First-principles data

When an iron-for-aluminum substitution (Fe_Al) in rhombohedral LaAlO3 (spin magnetic moments of 5 and 4 μB in charge states 0 and -1, respectively) is calculated with r²SCAN + one-dimensional multiphonon theory with HSE06 coupling (remark: from an extrapolated curve; other routes probably dominate; depends on where the coupling is taken; such values missed their lab check badly, and real capture can be far faster), the direct multiphonon capture cross-section at 300 K (electron capture at charge 0) is 1e-17 cm². When the hydrogen-fluorine pair (H_i–F_O) in sapphire (Al2O3) (N↑ − N↓ equivalent to 1 μB at q = +3 and 0 μB at q = +2, higher-lying local minimum at q = +3) is calculated with DD-r²SCAN + one-dimensional multiphonon theory with HSE06 coupling (remark: the pair isn't bound at some charges; the repulsion is overstated; such values missed their lab check badly, and real capture can be far faster), the direct multiphonon capture cross-section at 300 K (hole capture at charge +2) is 3.9e-20 cm². We ran HSE06 + one-dimensional multiphonon theory on the vacancy-hafnium pair (V_N–Hf_Si) in beta-Si3N4 (nitrogen site having 3 silicon neighbours, mean distance 1.73 Å, excess of spin-up over spin-down worth 0 μB at charge +1 and 1 μB at charge 0) (remark: other routes probably dominate; such values missed their lab check badly, and real capture can be far faster) and found that its direct multiphonon capture cross-section at 300 K (hole capture at charge 0) is 3e-21 cm², its direct multiphonon capture cross-section at 150 K (hole capture at charge 0) is 1.6e-21 cm², its direct multiphonon capture cross-section at 450 K (hole capture at charge 0) is 7.3e-21 cm², its direct multiphonon capture coefficient at 300 K (hole capture at charge 0) is 3.4e-14 cm³/s and its activation energy of the capture cross-section near 300 K (hole capture at charge 0) is 0.04 eV. When S on Si's site next to Zn on Si's site in diamond cubic Si (space group Fd-3m) (net spin 1 μB at charge +1 and 0 μB at charge 0) is calculated with HSE06 + one-dimensional multiphonon theory (remark: the carrier changes its orbital on the way; from an extrapolated curve; such values missed their lab check badly, and real capture can be far faster), the direct multiphonon capture cross-section at 300 K (hole capture at charge 0) is 1.4e-14 cm², the direct multiphonon capture cross-section at 150 K (hole capture at charge 0) is 1.7e-14 cm², the direct multiphonon capture cross-section at 450 K (hole capture at charge 0) is 1.1e-14 cm², the direct multiphonon capture coefficient at 300 K (hole capture at charge 0) is 2.1e-07 cm³/s and the activation energy of the capture cross-section near 300 K (hole capture at charge 0) is -0.01 eV. When a chromium-for-titanium substitution (Cr_Ti) in anatase TiO2 (spin magnetic moments of 1 and 2 μB in charge states +3 and +2, respectively) is calculated with DD-r²SCAN + one-dimensional multiphonon theory with HSE06 coupling (remark: the same atoms are lower as another defect; the spin is unsure; the carrier changes its orbital on the way; from an extrapolated curve; other routes probably dominate; such values missed their lab check badly, and real capture can be far faster), the direct multiphonon capture cross-section at 300 K (electron capture at charge +3) is 5.6e-24 cm². When the vacancy-magnesium pair (V_O–Mg_Si) in quartz (SiO2) (space group P3221, trigonal) (spin magnetic moments of 1 and 0 μB in charge states +1 and 0, respectively) is calculated with HISS + one-dimensional multiphonon theory with HSE06 coupling (remark: the carrier changes its orbital on the way; from an extrapolated curve; such values missed their lab check badly, and real capture can be far faster), the direct multiphonon capture cross-section at 300 K (hole capture at charge 0) is 3.4e-17 cm². We ran HSE06 + one-dimensional multiphonon theory on the vacancy-titanium pair (V_Si–Ti_Si) in 4H-SiC (at the h site of Si and the k site of Si, spin moment 3 μB in charge state -1 and 2 μB in charge state -2) (remark: the same atoms are lower as another defect; the spin is unsure; other routes probably dominate; such values missed their lab check badly, and real capture can be far faster) and found that its direct multiphonon capture cross-section at 300 K (electron capture at charge -1) is 9e-22 cm², its direct multiphonon capture cross-section at 150 K (electron capture at charge -1) is 2e-22 cm², its direct multiphonon capture cross-section at 450 K (electron capture at charge -1) is 2.3e-21 cm², its direct multiphonon capture coefficient at 300 K (electron capture at charge -1) is 1.8e-14 cm³/s and its activation energy of the capture cross-section near 300 K (electron capture at charge -1) is 0.06 eV. We ran HISS + one-dimensional multiphonon theory with HSE06 coupling on the oxygen-aluminum pair (O_i–Al_Ga) in InGaZnO4 (space group P2/m, monoclinic) (ordered cations, spin moment of 1 μB in the +1 charge state and 0 μB in the 0 charge state) (remark: such values missed their lab check badly, and real capture can be far faster) and found that its direct multiphonon capture cross-section at 300 K (hole capture at charge 0) is 7.5e-16 cm².